We ran DFT (PBE) on rock-salt SnS (remark: doubtful: it includes the strain energy of another functional's geometry) and found that its energy relative to the Pnma structure is 15.98 meV/atom.
We ran PET-OMat-S (machine-learned potential) on rock-salt GeS [Fm-3m] (remark: doubtful: it includes the strain energy of another functional's geometry) and found that its energy relative to the Pnma structure is 49.60 meV/atom.